DFT results

formula	symmetry	case	experiment	method	calculated band gap [eV]
alpha-cobalt metal	P6₃/mmc	-	band gap 0 eV (a metal, no gap)	PBEsol+SOC	0.0
L12 DyAl₃	-	-	-	GGA-PBEsol	0.0
WZ aluminium arsenide(112̄0)	-	thickness t = 10.0 Å	bulk AlAs (F-43m): band gap 2.16 eV (298 K)	r²SCAN	2.0
ordered MoSe₁.₇₅S₀.₂₅	R3m	2D form, 1L nanosheet	-	HSE06+D3	2.1